Simulation summary

IrNi2CuAl4 in Pmm2 by optB88-vdW => mean density of states in a window of roughly ±0.4 eV centred on EF 0.320 states/eV per atom
Ba3Nb4O12 in Im-3m, neutral H interstitial, 38-atom cell by r²SCAN (remark: doubtful: the k-mesh, or the interpolation on it, may be too coarse) => mean density of states in a window of roughly ±0.4 eV centred on EF 0.206 states/eV per atom